Simulation summary

Formula; Symmetry; System; Method; Remark; Result
Hf₃Zr₂TiC₃N₃; P31m, #157; -; rVV10; doubtful: it includes the strain energy of another functional's geometry; alloy formation enthalpy from the P3m1 parent compounds HfZrCN and HfTiCN 10.74 meV atom⁻¹
Mg₈LaPr₃; P4̄m2, #115; -; DFT-PBE; -; "calculated density 3.748 g/cm³; mean nearest-neighbour (NN) spacing 3.260 Å; unit cell dimension a 6.194 Å; cell length c 8.733 Å; mean Pr–neighbor distance (16 nearest neighbors) 3.666 Å; mean La–neighbor distance (16 nearest neighbors) 3.675 Å"
beta-gallium(II) sulfide; -; 2D sheet, 1-layer; PBE+D3(BJ); -; electron affinity χ 3.8 eV
Hf₂Co₃GeSi₃; Amm2, #38; -; DFT (LDA); doubtful: it includes the strain energy of another functional's geometry; heat of formation -0.5 eV per atom
TaNb6P7; P-6m2; neutral P vacancy (site 4 of 4), 42-atom cell; DFT-PBE; doubtful: the moment doesn't fit the electron count, so bands are partly filled on this k-mesh; calculated energy gap between occupied and unoccupied states 0.000 eV
YSc4InN6; C2; neutral F interstitial, 36-atom cell; DFT-PBE; -; largest atomic shift in the host crystal 0.358 Å
Li2O; Fm-3m; (111) surface, 13.2 Å film; WC; doubtful: it includes the strain energy of another functional's geometry; surface energy γ 0.6 J m⁻²
SiGe (112̄0) surface; P3m1, #156; film thickness: 4.0 Å, termination: H; DFT-PBE; -; ionization potential (IP) 5.0 eV
In2SiGeO7; Cm; -; DFT-PBEsol; -; electron effective mass m* 0.29 mₑ
TiSi; Cmmm; (010) surface, 6.2 Å film; DFT-PBEsol; -; work function 3.7 eV
Mg₃CdF₈; Pmmm, #47; neutral magnesium vacancy (VMg) (site 3 of 3), 36 atoms per supercell; DFT-PBE; doubtful; cell spin magnetic moment 2 μ_B
half-Heusler LuNiSb (1 1 0) surface; F4̄3m, #216; thickness t = 4.4 Å; hybrid DFT (HSE06); -; calculated band gap Eg 0.6 eV
Ag₃Sb; Pmmn, #59; silicon-for-antimony substitution (SiSb), 25% Si doping, +2% biaxial strain in the (010) plane; r2SCAN+rVV10; -; near-Fermi-level density of states (DOS, window half-width ≈ 0.4 eV) 0.238 states/eV per atom
GeSiO₄; P4̄2₁m, #113; -; MACE-MPA-0+D3(BJ) (machine-learned potential); -; volume 9 Å³/atom
Ta₃As₂P; Imm2, #44; -; DFT-PBEsol; -; heat of formation -0.7 eV per atom
InGaAs₂ (112̄0) surface; P3m1, #156; thickness t = 10.4 Å; DFT (r2SCAN); -; surface energy γ 0.5 J m⁻²
SnGeSi₄ (0 1 0) surface; Imm2, #44; film thickness: 6.1 Å, termination: H; DFT (LDA); -; ionization potential (IP) 4.7 eV
rhombohedral bismuth selenide; R3̄m, #166; 2D sheet, thickness of 3 layers; r2SCAN+D3(BJ); -; hole effective mass mh* harmonically averaged over directions 0.770 mₑ
PdPtNi₂Ge₂Si₂; Pm, #6; -; WC; -; near-Fermi-level density of states (DOS, window half-width ≈ 0.4 eV) 0.291 states/eV per atom
Ti₄CN; Cmmm, #65; -; DFT-PBE; -; heat of formation -1.0 eV per atom
CdSnO3; C2/m; -; DFT-PBE; doubtful; "one-third of the trace of the high-frequency dielectric tensor 5.599; long-wavelength refractive index n∞ averaged over polarisation directions 2.366"
NbSiP; P4/nmm, #129; neutral phosphorus vacancy (VP), 24 atoms per supercell; DFT-PBEsol; -; "mean radial displacement of the defect's first coordination shell (positive outward) 0.006 Å; largest atomic shift in the host crystal 0.097 Å"
LaYO3; P3m1; neutral La vacancy, under +2% of biaxial strain in the (0001) plane, 30-atom cell, from the pure elements; PET-OMat-S+D3(BJ) (machine-learned potential); -; formation energy 12.5 eV
BaSrCd₄P₄; C2/m, #12; -; DFT-PBEsol; -; electron effective mass m* 0.09 mₑ